At the PBEsol on HSE06 geometries level, interstitial O (charge 0; 0.3 Å into the amorphous HfO2 from the interface; nearest its centre are O at 0.0 Å, O at 1.4 Å and Si at 1.7 Å) in a stack of amorphous HfO2 on an amorphous SiO2 substrate (remark: atoms' shifts narrowly missed their lab check; one small model of the interface; a lower structure may be missing) shows an O 1s ΔBE due to the defect (initial state, single atom, r = 1.4 Å from the defect centre) of 1.45 eV, a Si 2p ΔBE due to the defect (initial state, single atom, r = 1.7 Å from the defect centre) of 0.14 eV, a Hf 4f ΔBE due to the defect (initial state, single atom, r = 2.2 Å from the defect centre) of -0.43 eV, an O 1s ΔBE due to the defect (initial state, single atom, r = 2.5 Å from the defect centre) of 0.03 eV, an O 1s ΔBE due to the defect (initial state, single atom, r = 2.6 Å from the defect centre) of -0.20 eV and an O 1s ΔBE due to the defect (initial state, single atom, r = 2.7 Å from the defect centre) of 0.07 eV. At the PBEsol on HSE06 geometries level, an O vacancy (charge -2; 3.0 Å into the orthorhombic Hf0.5Zr0.5O2 from the interface; nearest its centre are Zr at 1.7 Å, Hf at 2.1 Å and Zr at 2.3 Å) in a stack of orthorhombic Hf0.5Zr0.5O2(100) film on an amorphous SiO2 substrate (remark: atoms' shifts narrowly missed their lab check; one small model of the interface; the alloy is an ordered stand-in) shows a defect-induced ΔEB(O 1s) (initial state, one atom 2.6 Å from the defect center, higher of 2 distinct values there) of 0.31 eV, a defect-induced O 1s core-level binding energy shift (initial-state approximation, single atom at 2.7 Å from the defect centre, 3rd highest in value of 3 groups there) of -0.26 eV, an initial-state ΔBE(O 1s) due to the defect (single atom, 2nd highest ΔBE of 3 site types 2.7 Å from defect center) of -0.15 eV, a defect-induced initial-state O 1s binding-energy shift for one atom 2.7 Å from the defect center (highest value among 3 site types at that distance) of -0.08 eV, an O 1s ΔBE due to the defect (initial state, single atom, r = 2.8 Å from the defect centre) of -0.25 eV and an O 1s ΔBE due to the defect (initial state, single atom, r = 3.0 Å from the defect centre) of -0.38 eV. At the PBEsol on HSE06 geometries level, interstitial H (charge 0; spin moment 1 μB; 1.4 Å into the amorphous SiO2 from the Si/SiO2 interface at the channel's upper face; nearest its centre are H at 0.0 Å, Si at 1.5 Å and O at 2.5 Å) in a stack of HfO2/SiO2 bilayer on (001) silicon (remark: atoms' shifts narrowly missed their lab check; one small model of the interface) shows an O 1s ΔBE due to the defect (initial state, single atom, r = 4.2 Å from the defect centre) of 0.02 eV. At the PBEsol on HSE06 geometries level, an O vacancy with added S (charge +6; 1.1 Å into the amorphous In3GaZn2O8 from the interface; nearest its centre are S at 0.0 Å, O at 1.5 Å and O at 1.5 Å) in a stack of amorphous Al2O3 on amorphous In3GaZn2O8 (remark: atoms' shifts narrowly missed their lab check; one small model of the interface; includes a wider rearrangement of the stack; an unsure alignment; atoms move off their sites; the passivant doesn't stay bonded at the defect) shows an initial-state contribution to the defect-induced O 1s binding-energy shift ΔEB of an individual atom 1.5 Å from the defect center (algebraically lower of 2 distinct shifts at that distance) of 2.91 eV, a defect-induced ΔEB(O 1s) (initial state, one atom 1.5 Å from the defect center, higher of 2 distinct values there) of 3.86 eV, an O 1s ΔBE due to the defect (initial state, single atom, r = 1.6 Å from the defect centre) of 4.52 eV, an Al 2p ΔBE due to the defect (initial state, single atom, r = 2.8 Å from the defect centre) of 1.68 eV, an Al 2p ΔBE due to the defect (initial state, single atom, r = 2.9 Å from the defect centre) of 1.83 eV and a Zn 2p ΔBE due to the defect (initial state, single atom, r = 3.0 Å from the defect centre) of 1.60 eV. According to PBEsol on HSE06 geometries, a Si vacancy with added 3 H (charge 0; spin moment 1 μB; 3.3 Å into the Si from the interface; nearest its centre are H at 1.1 Å, H at 1.2 Å and H at 1.2 Å) in a stack of Si(001)–SiO2 interface model 3 (remark: atoms' shifts narrowly missed their lab check; one small model of the interface) has an O 1s ΔBE due to the defect (initial state, single atom, r = 4.3 Å from the defect centre) of 0.00 eV, a Si 2p ΔBE due to the defect (initial state, single atom, r = 4.4 Å from the defect centre) of 0.03 eV and a Si 2p ΔBE due to the defect (initial state, single atom, r = 4.6 Å from the defect centre) of 0.01 eV. According to PBEsol on HSE06 geometries, an O vacancy with 2 N in place of 2 O beside it (charge 0; 0.7 Å into the amorphous Al2O3 from the interface; nearest its centre are N at 1.0 Å, Al at 1.3 Å and Al at 1.7 Å) in a stack of amorphous Al2O3 on an amorphous InGaZn4O7 substrate (remark: atoms' shifts narrowly missed their lab check; one small model of the interface; includes a wider rearrangement of the stack; atoms move off their sites) has an O 1s ΔBE due to the defect (initial state, single atom, r = 4.6 Å from the defect centre) of 0.57 eV.